According to r2SCAN+rVV10, single lithium adatom on suspended monolayer PtSe2 (1T polytype) without defects (adsorbed state, 48-atom supercell of the sheet) (remark: the spin state depends on the k-mesh) has a HOMO energy relative to the vacuum level on the atom's side of -4.11 eV and an ε_LUMO relative to E_vac on the atom's side of -3.99 eV.

According to r2SCAN + Boltzmann transport, the (111) surface of Al3Lu in the L1_2 structure after adsorption of one H atom per simulation cell (cell cross-section parallel to the surface: 120 Å²) (remark: this method missed its lab check on pure metals) has a diffuse scattering fraction 1 - p (0 for specular scattering) of 0.618, a dρ/d(1/t) per surface in the thick-film limit of 13.57 μΩ cm nm, a diffuse scattering cross section per defect of -2.7 Å² and a defect-induced increase in the resistivity-thickness product, scaled to a defect density of 1 nm⁻² of -0.59 μΩ cm nm.

According to ωB97M-V//ωB97X-D3(BJ), the dipolar dissociation (DD) channel e⁻ + AsO(OH) → [OH]⁻ + [AsO]⁺ + e⁻ (gas phase) (remark: not checked against measurements) has a reaction threshold energy from thermochemistry at 0 K of 10.56 eV.

According to HSE06 on r2SCAN geometries, an O atom (bonded to 3 In; 3.90 Å from the defect) at interstitial H (charge -1; as H on metal; nearest metals In at 1.8 Å, In at 2.8 Å, Zn at 3.1 Å, Ga at 3.1 Å and Zn at 3.3 Å) in amorphous InGaZnO4 generated with a cooling rate of 270 K/ps (remark: such values missed their lab check; a learned potential made the glass; usually not the lowest form at this charge) has a ¹⁷O quadrupole coupling constant (C_Q) of 3.94 MHz.

According to r2SCAN on r2SCAN+rVV10 geometries, a substrate-free TiO2 film (tetragonal rutile, P42/mnm) with (110) orientation and 4 layers of cations ((2×1) cell, 2 NH3(ads)/38 Å² on each side) (remark: not checked against measurements; sensitive to the arrangement of H) has an absolute vacuum-level difference between the two surfaces of 0.00 eV.

At the transition-state theory on rev-vdW-DF2//r2SCAN+rVV10 level, dichlorobis(cyclopentadienyl)hafnium adsorbed on a full inhibitor layer of butanethiol (bound by BuSH → C4H9* + S* + ½ H2; 2.7 per nm²) on bare W(110) slab (in-plane cell area 1.48 nm², pressure of the gas 10 Pa) (remark: not checked against measurements; with estimated vibrations) shows a log10(θ) at adsorption-desorption equilibrium for the intact molecule, 250 °C, reactions ignored of -7.1.

According to PBE0-D3(BJ), the gas-phase reaction GeMe2(NH2)2 → GeMe(NH2)2 + Me has a bond dissociation energy at 298 K (as an enthalpy) of 315.2 kJ/mol and an entropy of reaction at 298 K and 1 bar of 172 J/(mol K).

At the transition-state theory on rev-vdW-DF2//r2SCAN+rVV10 level, the reaction [C5H7O2]* + Ru(tmm)(CO)3 → [C5H7O2]Ru(tmm)(CO)2* + CO (Ru(tmm)(CO)3 = tricarbonyl(trimethylenemethane)ruthenium) at a full inhibitor layer of acetylacetone (enol) (bound by Hacac + OH* → C5H7O2* + H2O; 2.8 per nm²), less one molecule per cell, on OH-terminated wz-CoO(0001), 5.7 bridge-bonded OH per nm², a model for cobalt's native oxide (in-plane cell area 1.40 nm², pressure of the gas 10 Pa) (remark: not checked against measurements; a higher saddle may lie on the way; this method nearly closes the oxide's gap; with estimated vibrations) shows a decadic logarithm of the rate coefficient in s⁻¹ for reaction out of the adsorbed state at 250 °C of -12.0.

According to r2SCAN+rVV10//rev-vdW-DF2, MoOCl2/Mo5Si3(110) (Si-terminated) (remark: the same calculation in rev-vdW-DF2 missed its lab check on binding energies) has a free energy of adsorption with harmonic vibrational contributions at 200 °C and 10 Pa of -2.56 eV, a free energy of adsorption with harmonic vibrational contributions at 300 °C and 10 Pa of -2.25 eV and a free energy of adsorption with harmonic vibrational contributions at 400 °C and 10 Pa of -1.93 eV.

According to DFT (r2SCAN), extra O atom at an interstitial site near the amorphous Al2O3/amorphous InGaZn4O7 interface (2.3 Å from interface 2 in a-Al2O3, bonded to 3 Al for q = 0 and to 3 Al for q = -2) (remark: one site in one model; the defect moves or rebonds away from this site; not converged with the cell's size; the same calculation in HSE06 missed its lab check) has a (0/-2) charge transition level above the a-InGaZn4O7 VBM of 0.68 eV.

At the HISS level, a Si vacancy with added 3 H near the interface of HfO2/SiO2 on Si0.75Ge0.25(001) strained to Si (3.1 Å inside Si0.75Ge0.25 from interface 1, the top Si0.75Ge0.25 (001) surface capped by SiO2) (remark: one site in one model; the same calculation in HSE06 missed its lab check) shows a (+1/0) charge transition level above the VBM of Si0.75Ge0.25 of 0.07 eV and a (0/-1) charge transition level above the VBM of Si0.75Ge0.25 of 0.98 eV.

At the RPBE//r2SCAN+rVV10 level, the reaction BCl3(g) + H* → BCl2* + HCl(g) (exchange with a surface group; the two bonds swap partners) at a surface Ge atom on Ge(111) surface with H termination (1.25 nm² supercell) (remark: not checked against measurements) shows an Ea from the adsorbed state of 1.50 eV, an energy of the transition state above the separated reactants of 1.95 eV, an Eb,rev referenced to the adsorbed products of 1.03 eV and an overall energy barrier including desorption (largest rise from any state to a later one) of 1.95 eV.